Calculated properties

clean m-HfO2(001), surface Hf atom (bonded to 4 O and 2 H, and to Si of the adsorbate; 0.8 Å below the adsorbate-free surface's top heavy atom) beside intact adsorbed SiH4, areal coverage of 0.95 per square nanometer by r2SCAN on r2SCAN+rVV10 geometries (remark: the surface is metastable, as it has a lower form; at best metastable, as a reacted form is lower; a bond of the surface opens) => Bader charge of Hf (ground state) 2.45 e, Bader charge of Hf (with the core hole, counting its charge) 2.54 e